Simulation summary

crystal	symmetry	system	method	remark	result
ZrSn3S4Se4	P3m1	Bi_S (site 1 of 4), 1 of 12 replaced	PBE+D3(BJ)	-	lattice constant a 3.735 Å; lattice constant c 24.00 Å; mean distance from the doped site to its 3 nearest neighbours 3.020 Å; change in volume per atom 1.714 %
B3P2N	-	two-dimensional crystal	CHGNet 0.3.0 (machine-learned potential)	doubtful: the cell and its end members may not have kept one structure	energy of mixing from BN and BP as such sheets 224.0 meV/atom